{"formula": "pristine surface of amorphous InGaZnO4", "case": "surface Zn atom (bonded to 3 O, and to Xe of the adsorbate; 1.9 Å below the adsorbate-free surface's top heavy atom) beside reacted XeF2 (split into Xe (on Zn) and 2 × F (on Ga)), adsorption density 0.86 nm⁻²", "xc": "PBEsol ΔSCF on r2SCAN+rVV10 geometries", "remark": "its lab check passed, but had no case like this; one small patch, and a learned potential made the glass; other products may be lower", "core-level Zn 2p3/2 binding-energy shift (relative to the substrate's own line) [eV]": 0.55}